We ran r²SCAN on KLiO5Si2 (#4) and found that its electron effective mass is 0.51 m_e. We ran r²SCAN on cubic KCdF3 (Pm-3m) and found that its electron effective mass is 0.48 m_e. We ran r²SCAN+U on Ca2CeO6W (#148) and found that its electron effective mass is 2.20 m_e. We ran r²SCAN+rVV10 on C10H8Cl2Cu2N2 (#14) and found that its electron effective mass is 5.50 m_e. When RbAsO2 (Pbcm) is calculated with r²SCAN, the electron effective mass is 2.70 m_e. We ran r²SCAN on KScO2 (R-3m) and found that its electron effective mass is 0.83 m_e. We ran r²SCAN on CoCrGe (#62) and found that its electron effective mass is 3.70 m_e. We ran r²SCAN+rVV10 on H6HfNa2O6 (#148) and found that its electron effective mass is 0.49 m_e. When F4LiPbTl (#11) is calculated with r²SCAN, the electron effective mass is 1.10 m_e. We ran r²SCAN on ordered Cd0.5Zn0.5O (#8) and found that its electron effective mass is 0.12 m_e. When F6PdPt (#148) is calculated with r²SCAN, the electron effective mass is 3.10 m_e. When Br7Na (#2) is calculated with r²SCAN+rVV10, the electron effective mass is 0.89 m_e. We ran HSE06 with spin–orbit coupling on ordered HgTe0.25S0.75 (#31) and found that its electron effective mass is 0.04 m_e. When FeSeCl7 (P1) is calculated with r²SCAN+U+rVV10, the electron effective mass is 12.00 m_e. We ran r²SCAN+rVV10 on Rb3LiPa2Te6 (C2/m) and found that its electron effective mass is 20.00 m_e. We ran r²SCAN+rVV10 on AgCuIn2Te4 (#121) and found that its electron effective mass is 0.06 m_e. When C14H14MnN2O5S2 (#15) is calculated with r²SCAN+rVV10, the electron effective mass is 2.50 m_e. When CoFeO12Sb4 (#65) is calculated with r²SCAN+U, the electron effective mass is 0.29 m_e. When CaO6Sr2W (#12) is calculated with r²SCAN, the electron effective mass is 1.10 m_e. When BiCdIrO6 (#163) is calculated with r²SCAN, the electron effective mass is 0.89 m_e. When Cl6Cs2IrLi (#164) is calculated with r²SCAN+rVV10, the electron effective mass is 2.00 m_e. We ran r²SCAN on O9P3RbZn (#155) and found that its electron effective mass is 0.53 m_e. When In2Te3 (#12) is calculated with r²SCAN+rVV10, the electron effective mass is 0.34 m_e. In experiments on In2Te3 (α, F-43m), the electron mass is 0.7 m_e (density-of-states). We ran r²SCAN+rVV10 on C20H20Cl4CuN14 (P-1) and found that its electron effective mass is 18.00 m_e. When CoCs2F12Pd3 (#2) is calculated with r²SCAN+U, the electron effective mass is 5.20 m_e. When LiNa4O6Os (#12) is calculated with r²SCAN, the electron effective mass is 5.20 m_e. When C5H11Cl3GaN (#2) is calculated with r²SCAN+rVV10, the electron effective mass is 1.20 m_e. We ran r²SCAN on Er2HfS5 (#62) and found that its electron effective mass is 0.74 m_e. When RbNpBr6 (C2/m) is calculated with r²SCAN+rVV10, the electron effective mass is 3.50 m_e. We ran r²SCAN+rVV10 on BrI2Rb (#8) and found that its electron effective mass is 0.91 m_e. When MgZn4Co6O16 (Cm) is calculated with r²SCAN+U, the electron effective mass is 2.70 m_e. We ran r²SCAN+rVV10 on Rb2SrPaSe4 (P2/m) and found that its electron effective mass is 7.10 m_e.